Relaxed structures from a DFT study of these cases:
- tricarbonyl(trimethylenemethane)ruthenium adsorbed on a full inhibitor layer of butylphosphonic acid (bound by BuPO3H2 → PC4H10O3* + ½ H2; 5.4 per nm²) on bare Co(0001)
- the reaction Ru(tmm)(CO)3 → Ru(tmm)(CO)2* + CO* (Ru(tmm)(CO)3 = tricarbonyl(trimethylenemethane)ruthenium) at a full inhibitor layer of butylphosphonic acid (bound by BuPO3H2 → PC4H10O3* + ½ H2; 5.4 per nm²) on bare Co(0001)
- the reaction [C4H10O3P]* + Ru(tmm)(CO)3 → [C4H10O3P]Ru(tmm)(CO)2* + CO (Ru(tmm)(CO)3 = tricarbonyl(trimethylenemethane)ruthenium) at a full inhibitor layer of butylphosphonic acid (bound by BuPO3H2 → PC4H10O3* + ½ H2; 5.4 per nm²) on bare Co(0001)
- the reaction Ru(tmm)(CO)3 → C7H5O3Ru* + H* (by C-H scission; Ru(tmm)(CO)3 = tricarbonyl(trimethylenemethane)ruthenium) at a full inhibitor layer of butylphosphonic acid (bound by BuPO3H2 → PC4H10O3* + ½ H2; 5.4 per nm²) on bare Co(0001)
- tricarbonyl(trimethylenemethane)ruthenium adsorbed on a full inhibitor layer of butylphosphonic acid (bound by BuPO3H2 → PC4H10O3* + ½ H2; 5.4 per nm²), less one molecule per cell, on bare Co(0001)
- the reaction Ru(tmm)(CO)3 → C7H5O3Ru* + H* (by C-H scission; Ru(tmm)(CO)3 = tricarbonyl(trimethylenemethane)ruthenium) at a full inhibitor layer of butylphosphonic acid (bound by BuPO3H2 → PC4H10O3* + ½ H2; 5.4 per nm²), less one molecule per cell, on bare Co(0001)
- the reaction [C4H10O3P]* + Ru(tmm)(CO)3 → [C4H10O3P]Ru(tmm)(CO)2* + CO (Ru(tmm)(CO)3 = tricarbonyl(trimethylenemethane)ruthenium) at a full inhibitor layer of butylphosphonic acid (bound by BuPO3H2 → PC4H10O3* + ½ H2; 5.4 per nm²), less one molecule per cell, on bare Co(0001)
- the reaction Ru(tmm)(CO)3 → Ru(tmm)(CO)2* + CO* (Ru(tmm)(CO)3 = tricarbonyl(trimethylenemethane)ruthenium) at a full inhibitor layer of butylphosphonic acid (bound by BuPO3H2 → PC4H10O3* + ½ H2; 5.4 per nm²), less one molecule per cell, on bare Co(0001)

They can include metastable forms and reference structures, such as a clean host or a free molecule. Learned potentials proposed many of the starting structures, and made any amorphous part.

A slab (C35Co112H76O24P7Ru, net moment 202.4 μB), relaxed in r2SCAN+rVV10 with the first 56 atoms held:
255
Lattice="13.0347 0 0 -6.5174 11.2884 0 0 0 30" pbc="T T F"
Co 3.724 0.537 6
Co 10.242 0.537 6
Co -0.466 1.344 6
Co 6.052 1.344 6
Co 1.862 2.15 6
Co 8.38 2.15 6
Co 4.19 2.957 6
Co 10.707 2.957 6
Co 0 3.763 6
Co 6.517 3.763 6
Co 2.328 4.569 6
Co 8.845 4.569 6
Co -1.862 5.375 6
Co 4.655 5.375 6
Co 0.465 6.182 6
Co 6.983 6.182 6
Co -3.724 6.988 6
Co 2.793 6.988 6
Co -1.397 7.794 6
Co 5.121 7.794 6
Co 0.931 8.601 6
Co 7.448 8.601 6
Co -3.259 9.407 6
Co 3.259 9.407 6
Co -0.931 10.213 6
Co 5.586 10.213 6
Co -5.121 11.02 6
Co 1.397 11.02 6
Co 5.121 0.269 8.001
Co 11.638 0.269 8.001
Co 0.931 1.075 8.001
Co 7.448 1.075 8.001
Co 3.259 1.881 8.001
Co 9.776 1.881 8.001
Co -0.931 2.688 8.001
Co 5.586 2.688 8.001
Co 1.397 3.494 8.001
Co 7.914 3.494 8.001
Co 3.724 4.3 8.001
Co 10.242 4.3 8.001
Co -0.465 5.107 8.001
Co 6.052 5.107 8.001
Co 1.862 5.913 8.001
Co 8.38 5.913 8.001
Co -2.328 6.719 8.001
Co 4.19 6.719 8.001
Co 0 7.526 8.001
Co 6.517 7.526 8.001
Co -4.19 8.332 8.001
Co 2.328 8.332 8.001
Co -1.862 9.138 8.001
Co 4.655 9.138 8.001
Co 0.466 9.945 8.001
Co 6.983 9.945 8.001
Co -3.724 10.751 8.001
Co 2.793 10.751 8.001
Co 6.084 1.349 10.047
Co 8.389 2.133 10.033
Co 1.877 2.154 10.029
Co 6.521 3.795 10.041
Co 8.875 4.562 10.041
Co 6.99 6.19 10.035
Co -3.694 6.991 10.041
Co 2.799 6.986 10.048
Co -1.399 7.779 10.03
Co 5.114 7.813 10.038
Co 0.923 8.62 10.035
Co 7.448 8.629 10.029
Co -3.25 9.442 10.03
Co -0.904 10.22 10.048
Co 3.731 0.542 10.066
Co 10.257 0.538 10.073
Co -0.47 1.346 10.089
Co 4.187 2.986 10.054
Co 10.727 2.988 10.057
Co -0.003 3.788 10.076
Co 2.355 4.588 10.078
Co -1.831 5.376 10.136
Co 4.68 5.382 10.105
Co 0.48 6.16 10.089
Co 3.281 9.438 10.058
Co 5.606 10.234 10.112
Co -5.114 11.025 10.081
Co 1.407 11.015 10.123
Co 9.819 1.918 11.918
Co 5.585 2.696 11.919
Co 1.442 3.497 11.928
Co 7.877 3.469 11.9
Co 8.392 5.909 11.921
Co -0.013 7.519 11.92
Co 6.544 7.539 11.917
Co -4.163 8.323 11.932
Co 2.312 8.346 11.879
Co -1.855 9.135 11.917
Co 5.17 0.306 11.957
Co 0.973 1.125 11.988
Co 7.494 1.108 12.039
Co 3.324 1.901 11.977
Co -0.862 2.711 12.019
Co 4.199 6.745 11.98
Co 4.649 9.134 12.022
Co 11.61 0.265 12.075
Co 3.744 4.338 12.071
Co 10.169 4.319 12.14
Co 6.105 5.136 12.051
Co 1.879 5.955 12.052
Co -2.342 6.698 12.115
Co 0.423 9.923 12.091
Co 6.968 9.941 12.065
Co 2.779 10.738 12.082
Co -3.708 10.815 12.056
Co -0.462 5.115 12.154
H -4.593 9.584 12.753
C -2.892 8.2 13.396
O 4.634 1.459 13.614
O 0.319 2.206 13.638
O 9.958 2.953 13.739
H 8.356 5.987 13.741
C 9.473 5.876 13.766
O 5.082 7.97 13.757
H -2.421 9.085 13.867
O 1.764 6.227 14.045
O 2.785 10.334 13.995
O 7.601 2.069 14.056
O 3.903 4.216 14.104
O 6.181 5.311 14.134
O -3.532 10.957 14.099
O 11.611 0.516 14.157
O -0.454 5.02 14.205
O 0.409 9.494 14.157
O 6.913 9.641 14.167
C -2.928 7.095 14.256
H 9.712 5.026 14.394
P 4.049 0.535 14.73
H 2.165 7.431 14.686
P -0.307 1.359 14.773
P 8.929 2.41 14.75
H 6.399 2.711 14.847
H 2.577 4.041 14.784
P 6.039 8.582 14.794
H -0.71 10.427 14.815
H 10.31 0.76 14.853
P 5.144 4.518 14.934
P 0.851 5.329 14.904
H 6.729 6.515 14.86
P 1.769 9.622 14.875
H -5.62 10.891 14.935
O 1.67 4.031 15.242
O 6.98 7.395 15.326
O 2.366 8.242 15.283
O 0.774 0.464 15.442
O 9.589 1.192 15.432
O -1.309 10.996 15.39
O 5.812 3.223 15.489
C -2.351 7.145 15.574
H 2.562 2.029 15.733
H -1.584 7.913 15.665
H 4.519 10.017 15.776
H -1.551 3.074 15.868
H 7.986 4.303 15.899
H -2 6.179 15.926
C 3.43 1.484 16.102
H 4.083 6.259 16.082
C -0.79 2.357 16.178
C 8.63 3.467 16.178
C 5.27 9.358 16.221
H 7.437 0.001 16.306
H 4.205 2.203 16.345
H 0.123 7.064 16.344
H 0.111 2.933 16.394
C 4.711 5.423 16.411
H 9.594 3.889 16.475
C 0.679 6.141 16.499
C 1.552 10.417 16.468
H 6.067 10.022 16.574
H 1.699 6.451 16.748
H 5.647 5.86 16.774
Ru -4.113 7.785 16.814
H 2.526 10.807 16.757
H 7.212 2.018 16.943
H 3.781 8.095 17.133
H -4.099 11.133 17.097
H 10.978 0.921 17.194
H 3.078 4.258 17.225
C 8.019 2.644 17.33
H 0.064 9.076 17.307
C 3.075 0.682 17.35
C 11.848 1.54 17.414
H -0.886 4.964 17.444
C 4.712 8.588 17.412
C 4.053 4.635 17.543
C -2.854 8.823 17.64
C 0.998 9.557 17.601
H -0.369 0.859 17.664
H 8.778 1.959 17.715
C 0.11 5.351 17.674
H 5.409 7.806 17.717
H 3.987 0.255 17.77
H 4.667 3.762 17.778
C 9.288 6.241 17.805
H 1.707 8.756 17.833
H 1.559 2.086 17.942
H 0.747 4.48 17.866
H 6.844 4.292 18.057
C 7.749 8.431 18.182
O -2.07 9.303 18.339
H 3.673 10.233 18.329
C 2.406 1.561 18.399
H 10.811 3.182 18.354
C 7.458 3.484 18.472
H 3.287 6.365 18.547
C 11.546 2.417 18.624
O 9.808 5.579 18.6
C 4.468 9.53 18.589
H -0.065 11.112 18.614
H 3.11 2.336 18.709
H -0.643 7.058 18.729
H 5.361 10.139 18.75
C 3.899 5.492 18.792
C 0.76 10.427 18.833
H 5.801 2.155 18.948
H -0.583 2.959 18.909
C 0.042 6.226 18.924
H 8.272 3.966 19.012
H 1.643 11.061 18.985
H 4.881 5.887 19.08
H 1.025 6.684 19.086
O 7.359 8.762 19.214
H 1.181 0.044 19.352
C 6.636 2.655 19.448
C 1.939 0.783 19.619
H 10.107 1.102 19.583
H 2.308 4.337 19.7
C 11.037 1.626 19.82
H 3.226 8.197 19.773
H 7.247 1.878 19.913
C 4.116 8.818 19.886
C 3.28 4.754 19.968
H -0.421 9.05 20.03
H 2.77 0.243 20.082
H 11.765 0.875 20.138
H -1.388 5.073 20.08
C 0.472 9.666 20.12
H 6.229 3.278 20.247
C -0.39 5.496 20.188
H 4.934 8.172 20.211
H 3.913 3.927 20.297
H 1.508 1.445 20.374
H 0.295 4.682 20.434
H 1.305 9.014 20.387
H 10.841 2.283 20.67
H 3.918 9.537 20.684
H 3.133 5.423 20.819
H -0.406 6.18 21.039
H 0.317 10.358 20.951

A slab (C35Co112H76O24P7Ru, net moment 201 μB), relaxed in r2SCAN+rVV10 with the first 56 atoms held:
255
Lattice="13.0347 0 0 -6.5174 11.2884 0 0 0 30" pbc="T T F"
Co 3.724 0.537 6
Co 10.242 0.537 6
Co -0.466 1.344 6
Co 6.052 1.344 6
Co 1.862 2.15 6
Co 8.38 2.15 6
Co 4.19 2.957 6
Co 10.707 2.957 6
Co 0 3.763 6
Co 6.517 3.763 6
Co 2.328 4.569 6
Co 8.845 4.569 6
Co -1.862 5.375 6
Co 4.655 5.375 6
Co 0.465 6.182 6
Co 6.983 6.182 6
Co -3.724 6.988 6
Co 2.793 6.988 6
Co -1.397 7.794 6
Co 5.121 7.794 6
Co 0.931 8.601 6
Co 7.448 8.601 6
Co -3.259 9.407 6
Co 3.259 9.407 6
Co -0.931 10.213 6
Co 5.586 10.213 6
Co -5.121 11.02 6
Co 1.397 11.02 6
Co 5.121 0.269 8.001
Co 11.638 0.269 8.001
Co 0.931 1.075 8.001
Co 7.448 1.075 8.001
Co 3.259 1.881 8.001
Co 9.776 1.881 8.001
Co -0.931 2.688 8.001
Co 5.586 2.688 8.001
Co 1.397 3.494 8.001
Co 7.914 3.494 8.001
Co 3.724 4.3 8.001
Co 10.242 4.3 8.001
Co -0.465 5.107 8.001
Co 6.052 5.107 8.001
Co 1.862 5.913 8.001
Co 8.38 5.913 8.001
Co -2.328 6.719 8.001
Co 4.19 6.719 8.001
Co 0 7.526 8.001
Co 6.517 7.526 8.001
Co -4.19 8.332 8.001
Co 2.328 8.332 8.001
Co -1.862 9.138 8.001
Co 4.655 9.138 8.001
Co 0.466 9.945 8.001
Co 6.983 9.945 8.001
Co -3.724 10.751 8.001
Co 2.793 10.751 8.001
Co 1.882 2.159 10.032
Co 10.726 2.968 10.048
Co 6.536 3.786 10.043
Co 8.865 4.574 10.044
Co 6.997 6.19 10.043
Co 2.805 6.982 10.043
Co -1.399 7.793 10.041
Co 5.106 7.816 10.027
Co 0.923 8.627 10.027
Co 7.442 8.626 10.027
Co -3.259 9.443 10.044
Co 3.274 9.442 10.05
Co 3.723 0.538 10.084
Co 10.247 0.541 10.081
Co -0.471 1.342 10.071
Co 6.076 1.342 10.052
Co 8.38 2.134 10.071
Co 4.188 2.98 10.055
Co 0.005 3.794 10.066
Co 2.361 4.585 10.081
Co -1.83 5.393 10.096
Co 4.691 5.378 10.1
Co 0.489 6.166 10.085
Co -3.695 7.005 10.061
Co -0.913 10.224 10.061
Co 5.605 10.236 10.09
Co -5.114 11.023 10.077
Co 1.406 11.022 10.135
Co 5.626 2.709 11.905
Co 1.44 3.485 11.94
Co -0.004 7.526 11.913
Co 6.494 7.53 11.912
Co 2.315 8.339 11.868
Co -1.888 9.145 11.931
Co 5.139 0.3 11.986
Co 0.972 1.125 11.962
Co 3.338 1.897 12.001
Co 9.804 1.921 11.976
Co -0.877 2.71 11.971
Co 7.959 3.484 11.96
Co 10.263 4.319 11.986
Co 8.414 5.912 11.957
Co 1.887 5.952 12.044
Co 4.199 6.726 11.977
Co -4.195 8.381 11.975
Co 4.641 9.131 11.99
Co 6.981 9.949 12.041
Co 11.601 0.256 12.066
Co 7.431 1.075 12.066
Co 3.761 4.328 12.063
Co -0.448 5.117 12.126
Co 6.129 5.099 12.054
Co -2.305 6.726 12.112
Co 0.42 9.907 12.08
Co 2.782 10.728 12.077
Co -3.766 10.782 12.083
H 7.865 7.313 12.798
C -2.891 8.208 13.417
O 0.32 2.226 13.577
O 9.199 3.05 13.618
O 4.531 1.355 13.679
O 5.118 7.943 13.717
H 8.538 5.737 13.816
C 9.653 5.815 13.753
H -2.402 9.082 13.892
O 11.678 0.461 14.046
O 1.78 6.242 14.03
O 7.013 9.58 14.014
O 3.899 4.278 14.091
O 0.403 9.499 14.15
O 2.737 10.485 14.077
O -0.44 5.037 14.179
O 6.228 5.253 14.158
O -3.707 10.924 14.161
O 7.288 1.607 14.314
H 10.056 4.97 14.305
C -2.862 7.084 14.259
H 2.163 7.442 14.639
P -0.318 1.348 14.695
H 2.593 4.049 14.744
P 6.123 8.582 14.702
P 3.948 0.436 14.785
H 9.66 0.431 14.787
P 8.566 2.281 14.804
H -0.778 10.353 14.802
H 1.416 0 14.862
H 6.161 2.519 14.892
P 5.142 4.514 14.942
P 0.867 5.328 14.876
H 6.786 6.502 14.851
P 1.742 9.644 14.888
O 1.673 4.017 15.184
O 2.412 8.279 15.196
O 7.03 7.389 15.297
O 0.795 0.546 15.431
O 9.59 1.269 15.362
O -1.452 10.81 15.393
O 5.689 3.173 15.507
C -2.281 7.157 15.572
H -1.686 3.006 15.733
H -1.539 7.949 15.666
H 4.635 10.071 15.658
H 2.619 2.049 15.824
H -1.919 6.205 15.944
H 7.782 4.203 16.041
C -0.877 2.356 16.066
H 4.148 6.284 16.116
C 5.372 9.402 16.11
C 3.415 1.399 16.188
H -0.015 2.99 16.276
C 8.395 3.33 16.255
H 0.154 7.056 16.323
H 4.265 2.031 16.428
C 4.733 5.415 16.434
H 6.181 10.057 16.45
H 0.794 11.21 16.359
H 9.407 3.694 16.463
C 0.711 6.132 16.473
C 1.502 10.391 16.501
H 1.733 6.439 16.719
H 5.676 5.797 16.839
Ru -4.076 7.788 16.771
H 2.451 10.857 16.768
H 3.073 4.188 17.042
H 3.863 8.158 17.026
H 10.952 0.895 17.1
H 6.94 2.009 17.151
H -4.253 11.145 17.205
C 11.797 1.548 17.316
C 4.794 8.653 17.307
C 2.97 0.657 17.446
C 7.863 2.516 17.445
H -0.842 4.924 17.391
H 0.122 8.968 17.379
C 3.985 4.592 17.485
H -0.396 0.901 17.575
C 0.143 5.33 17.637
H 5.481 7.871 17.638
C -2.81 8.783 17.629
C 1.048 9.482 17.639
H 8.585 1.73 17.682
H 4.603 3.732 17.763
H 0.794 4.47 17.831
C 9.288 6.22 17.754
H 1.802 8.708 17.815
H 3.838 0.186 17.91
H 1.516 2.159 17.944
C 7.788 8.485 18.116
H 10.724 3.183 18.224
H 3.74 10.316 18.16
O -2.024 9.263 18.325
C 2.323 1.611 18.446
H 6.977 4.206 18.436
C 11.465 2.43 18.513
H 3.207 6.345 18.469
C 4.533 9.624 18.456
O 9.8 5.557 18.551
H 5.419 10.244 18.609
C 7.587 3.335 18.699
C 3.631 5.375 18.748
H -0.718 6.965 18.727
H 0.027 11.024 18.715
H 3.056 2.364 18.753
H -0.676 2.987 18.806
C 0.04 6.192 18.891
C 0.836 10.31 18.904
H 0.986 6.727 19.029
H 8.524 3.728 19.095
O 7.413 8.851 19.142
H 1.736 10.913 19.075
H 5.626 6.12 19.234
H 2.836 4.838 19.276
H 1.009 0.175 19.402
H 5.923 2.139 19.431
H 10.03 1.109 19.469
H 3.332 8.262 19.647
C 1.782 0.897 19.675
C 10.948 1.65 19.714
C 4.803 5.57 19.699
C 6.892 2.513 19.775
C 4.164 8.958 19.77
H 5.19 4.603 20.022
H 11.68 0.916 20.057
H 7.496 1.647 20.055
H -1.257 4.922 20.081
H -0.391 8.937 20.057
H 2.573 0.344 20.188
C -0.286 5.412 20.156
H 5.01 8.401 20.172
C 0.528 9.511 20.163
H 0.467 4.641 20.346
H 1.346 1.6 20.388
H 1.335 8.814 20.399
H 3.866 9.701 20.514
H 10.727 2.317 20.55
H 4.503 6.125 20.588
H 6.725 3.101 20.679
H -0.31 6.073 21.024
H 0.408 10.177 21.02

A slab (C28Co112H70O21P7, net moment 202 μB), relaxed in r2SCAN+rVV10 with the first 56 atoms held:
238
Lattice="13.0347 0 0 -6.5174 11.2884 0 0 0 27.5" pbc="T T F"
Co 3.724 0.537 6
Co 10.242 0.537 6
Co -0.466 1.344 6
Co 6.052 1.344 6
Co 1.862 2.15 6
Co 8.38 2.15 6
Co 4.19 2.957 6
Co 10.707 2.957 6
Co 0 3.763 6
Co 6.517 3.763 6
Co 2.328 4.569 6
Co 8.845 4.569 6
Co -1.862 5.375 6
Co 4.655 5.375 6
Co 0.465 6.182 6
Co 6.983 6.182 6
Co -3.724 6.988 6
Co 2.793 6.988 6
Co -1.397 7.794 6
Co 5.121 7.794 6
Co 0.931 8.601 6
Co 7.448 8.601 6
Co -3.259 9.407 6
Co 3.259 9.407 6
Co -0.931 10.213 6
Co 5.586 10.213 6
Co -5.121 11.02 6
Co 1.397 11.02 6
Co 5.121 0.269 8.001
Co 11.638 0.269 8.001
Co 0.931 1.075 8.001
Co 7.448 1.075 8.001
Co 3.259 1.881 8.001
Co 9.776 1.881 8.001
Co -0.931 2.688 8.001
Co 5.586 2.688 8.001
Co 1.397 3.494 8.001
Co 7.914 3.494 8.001
Co 3.724 4.3 8.001
Co 10.242 4.3 8.001
Co -0.465 5.107 8.001
Co 6.052 5.107 8.001
Co 1.862 5.913 8.001
Co 8.38 5.913 8.001
Co -2.328 6.719 8.001
Co 4.19 6.719 8.001
Co 0 7.526 8.001
Co 6.517 7.526 8.001
Co -4.19 8.332 8.001
Co 2.328 8.332 8.001
Co -1.862 9.138 8.001
Co 4.655 9.138 8.001
Co 0.466 9.945 8.001
Co 6.983 9.945 8.001
Co -3.724 10.751 8.001
Co 2.793 10.751 8.001
Co 1.88 2.159 10.021
Co 4.2 2.988 10.024
Co 10.729 2.977 10.041
Co 0.016 3.789 10.049
Co 6.543 3.801 10.033
Co 8.871 4.591 10.036
Co -1.841 5.39 10.036
Co -3.719 7.019 10.034
Co 2.819 6.986 10.042
Co -1.372 7.815 10.041
Co 3.75 0.523 10.06
Co 10.262 0.544 10.089
Co -0.472 1.334 10.063
Co 6.076 1.332 10.061
Co 8.377 2.143 10.062
Co 2.353 4.585 10.071
Co 4.677 5.374 10.125
Co 0.481 6.183 10.083
Co 6.97 6.191 10.067
Co 5.127 7.815 10.059
Co 0.924 8.622 10.05
Co 7.46 8.617 10.078
Co -3.248 9.422 10.089
Co 3.281 9.44 10.059
Co -0.906 10.228 10.104
Co 5.605 10.229 10.101
Co -5.097 11.02 10.055
Co 1.427 11.03 10.129
Co 0.982 1.119 11.93
Co 3.311 1.886 11.894
Co 9.815 1.931 11.95
Co 5.613 2.707 11.878
Co 7.951 3.538 11.94
Co 8.386 5.945 11.922
Co -2.337 6.727 11.922
Co 2.331 8.35 11.873
Co 5.157 0.287 12.048
Co -0.87 2.686 11.956
Co 1.396 3.501 11.952
Co 10.242 4.314 11.994
Co -0.533 5.093 12.014
Co 1.865 5.956 12.024
Co 4.172 6.707 12.016
Co 0.019 7.501 12.001
Co 6.523 7.489 12.001
Co -4.175 8.323 12.039
Co -1.855 9.102 11.985
Co 4.634 9.154 12.016
Co 6.987 9.992 12.016
Co -3.722 10.765 12.038
Co 11.664 0.276 12.11
Co 7.454 1.123 12.072
Co 3.686 4.283 12.069
Co 6.072 5.07 12.103
Co 0.497 9.939 12.06
Co 2.84 10.772 12.097
O 0.492 2.366 13.574
O 9.332 3.277 13.55
O 5.039 7.865 13.679
O 7.345 8.813 13.675
O 1.1 6.753 13.848
O 5.118 0.401 14.029
O -0.735 5.01 14.035
O 11.965 0.497 14.126
O 3.523 4.024 14.13
O 0.603 9.609 14.099
O -3.751 10.706 14.076
O 7.426 1.799 14.24
O 5.914 4.866 14.206
O 2.915 10.62 14.188
H -0.797 9.284 14.485
P 6.256 8.2 14.583
O -1.81 9.246 14.593
P -0.047 1.45 14.711
P 8.664 2.53 14.729
P -2.356 10.733 14.694
H 1.757 0.156 14.8
H 2.177 4.483 14.834
P 0.352 5.75 14.772
H 6.493 6.052 14.818
H 2.051 7.707 14.764
H 9.78 0.682 14.852
H 5.996 2.26 14.872
P 1.856 9.826 14.937
P 4.801 4.127 14.96
O 6.803 6.919 15.278
O 1.141 0.712 15.405
O 9.698 1.555 15.363
O 5.309 2.727 15.436
O 1.436 4.823 15.429
O 2.426 8.416 15.366
H 5.064 9.989 15.501
H -1.47 3.048 15.734
H 7.688 4.455 15.698
H -1.139 7.257 15.791
C 5.786 9.285 15.923
C 8.402 3.71 16.048
C -0.635 2.438 16.079
H 7.338 0.225 16.159
H 9.363 4.228 16.159
C -0.315 6.644 16.171
H 6.664 9.88 16.193
H 0.191 3.114 16.311
H 3.793 5.81 16.269
H 3.466 0.827 16.444
C -2.535 11.151 16.427
C 4.4 4.932 16.512
H 0.474 7.324 16.503
C 1.451 10.674 16.471
H -4.162 9.746 16.644
H 4.979 0.037 16.843
H 4.393 7.904 16.828
H 2.834 3.501 16.928
H 2.373 11.12 16.851
H 11.239 0.898 17.038
H -1.584 5.119 17.037
H 5.33 5.295 16.957
C 5.221 8.546 17.14
H -0.175 9.452 17.221
C -3.304 10.101 17.226
C 12.037 1.595 17.299
H 7.006 2.588 17.252
C -0.768 5.779 17.346
C 7.972 3.086 17.375
H -2.666 9.225 17.383
C 3.64 4.003 17.47
H -0.132 0.991 17.59
H 5.99 7.891 17.564
C 0.781 9.86 17.571
H 8.692 2.312 17.664
H 0.057 5.13 17.658
H 4.319 3.216 17.816
H 1.409 9.001 17.83
H 3.945 10.149 17.757
H 10.768 3.091 18.177
H 7.095 4.852 18.241
H -2.089 7.221 18.239
C 4.721 9.518 18.2
H 2.456 5.59 18.304
H 2.038 0.183 18.377
H 6.459 0.298 18.547
C 11.598 2.444 18.484
C 7.871 4.119 18.49
H 8.808 4.685 18.545
C -1.207 6.637 18.528
H 5.531 10.197 18.484
C -3.798 10.633 18.565
C 3.056 4.746 18.668
H -0.418 7.365 18.74
H -0.621 3.116 18.769
H 7.698 9.131 18.83
C 0.55 10.714 18.815
H -2.953 11.046 19.13
H 1.514 11.117 19.148
H 2.364 4.08 19.194
H 4.828 5.912 19.153
H 3.369 8.13 19.175
H 10.326 0.966 19.435
C 4.169 8.829 19.438
C -4.499 9.56 19.387
H -2.302 5.113 19.629
C 4.121 5.237 19.641
H -3.815 8.742 19.628
H -1.083 9.554 19.648
C 11.178 1.607 19.684
H 6.648 2.896 19.796
C 7.573 3.478 19.837
C -1.503 5.84 19.79
H 11.991 0.954 20.013
H 4.689 4.396 20.044
H 4.946 8.257 19.951
C -0.112 9.952 19.953
H 8.376 2.795 20.126
H -0.619 5.287 20.118
H 3.764 9.552 20.149
H 0.506 9.107 20.27
H -4.889 9.957 20.326
H 10.89 2.234 20.531
H 3.682 5.779 20.48
H 7.463 4.223 20.627
H -1.809 6.495 20.608
H -0.272 10.592 20.822
